r2SCAN gives monoclinic lithium uranium sulfide (Li2US3) [C2/m] a formation energy of -1.69 eV per atom.
r2SCAN+DMFT at 600 K with a fixed double counting gives orthorhombic TiFe14Al intermetallic [Cmmm] a resistivity's change with a tenth of the assumed scattering rate of 8 %, a paramagnet's power factor at 600 K by DMFT of 0.2 μW/(cm K²) and a paramagnet's electronic thermal conductivity at 600 K by DMFT of 14.2 W/(m K).
HSE06 predicts that orthorhombic CdAsP [Pna21] has a calculated least direct gap of 1.90 eV, a calculated band gap with spin-orbit coupling of 1.84 eV, a density of 4.76 g/cm³ and an energy above competing phases of 24 meV/atom.
HSE06 gives trigonal strontium magnesium nitride (SrMg2N2) [P-3m1] a lattice thermal conductivity along a at 300 K by the Boltzmann equation in HSE06 of 12.12 W/(m K), a lattice thermal conductivity along b at 300 K by the Boltzmann equation in HSE06 of 12.12 W/(m K), a lattice thermal conductivity along c at 300 K by the Boltzmann equation in HSE06 of 8.01 W/(m K), a free path beyond which half of the heat is carried at 300 K by the Boltzmann equation in HSE06 of 44.9 nm, a mean lattice thermal conductivity with one isotope of each element at 300 K by the Boltzmann equation in HSE06 of 10.93 W/(m K) and a share of the heat-carrying phonons' scattering that is by four-phonon collisions at 300 K by the Boltzmann equation in HSE06 of 6.1 %.
Boltzmann equation in r2SCAN gives CdZn4Se5 [I-4m2] a ratio of the best direction's lattice thermal conductivity to the worst's at 300 K by the Boltzmann equation in r2SCAN of 1.62, a lattice thermal conductivity in its worst direction at 300 K by the Boltzmann equation in r2SCAN of 5.32 W/(m K), a mean width of the phonons, as a share of their frequency, in r2SCAN at 300 K of 1.3 % and a mean lattice thermal conductivity at 300 K by the Boltzmann equation in r2SCAN of 7.51 W/(m K).
r2SCAN gives orthorhombic praseodymium ruthenium silicide (PrRuSi) [Pnma] a density of 7.82 g/cm³, an energy above competing phases of 106 meV/atom and a states at Fermi level of 0.66 per eV per atom.
HSE06 predicts that tetragonal silver telluride (Ag3Te2) [P-421m] has a formation energy of -0.10 eV per atom.
HSE06 (with r2SCAN's spin-orbit coupling added) predicts that InS [P63/mmc] (gap: HSE06, wavelength: 589, thickness: 500) has a calculated band gap with spin-orbit coupling of 1.70 eV and a calculated excess of the least direct gap over the band gap with spin-orbit coupling of 0.00 eV. Measurements on InS (orthorhombic, Pnnm) find a band gap of 2.07 eV (4.2 K).
r2SCAN predicts that CrTiVTe4 [Cm] has a volume of 25.0 Å³ per atom.
HSE06 predicts that orthorhombic scandium aluminum nitride (Sc3AlN2) [Cmcm] has a calculated band gap of 0.00 eV.
r2SCAN predicts that cubic Th3Ni3Sn4 intermetallic [I-43d] has a width of the hyperbolic range of photon energy of 0.00 eV, a chroma C* of 5, a lightness L* of 77.4, a redness a* of -5, a yellowness b* of 2 and a least plasma energy over polarisations of 1.48 eV.
AMSET without the carriers' screening of phonons (r2SCAN's bands fitted to HSE06's, with spin-orbit coupling) predicts that orthorhombic rubidium telluride (Rb2Te3) [Pnma] (temperature: 600, bands: hse06, carriers: electrons, doping: 19) has a mobility of electrons at 600 K by AMSET of 10 cm²/(V s), a mobility of electrons at 600 K by AMSET along the second-best axis of 5 cm²/(V s), a share of polar phonons in the pure crystal's scattering of electrons at 600 K of 86 %, a rate at which polar phonons scatter electrons in the pure crystal at 600 K of 341.0 per ps, a mobility with 10¹⁹ electrons per cm³ at 600 K by AMSET of 9 cm²/(V s) and a conductivity with 10¹⁹ electrons per cm³ at 600 K by AMSET of 15 S/cm.
phonons alone in r2SCAN, at 300 K predicts that rhombohedral Sr2Zn7 intermetallic [R-3m] has a mean free path of electrons at 300 K in r2SCAN, with any correction for spin-orbit coupling of 4.2 nm and a phonon-limited resistivity at 300 K in r2SCAN, with any correction for spin-orbit coupling of 42.30 μΩ cm.
r2SCAN predicts that rhombohedral Y2GeS [R-3m] has a volume of 23.6 Å³ per atom.
r2SCAN gives Cu5ZnGa4 [P4/mmm] a magnetic moment of 0.00 μB per atom.
r2SCAN+U predicts that orthorhombic barium praseodymium nickel oxide (BaPr3Ni2O8) [Amm2] has a formation energy of -2.76 eV per atom.